Calculated properties

Task: estimate the PBEsol result for the (100) surface of ordered In0.6Al0.4P in I-4m2, no. 119 (4.0 Å film).
Answer: average nearest-neighbor distance 2.392 Å, vertical distance between the film's topmost and bottommost nuclei 2.721 Å and smallest interatomic separation 2.281 Å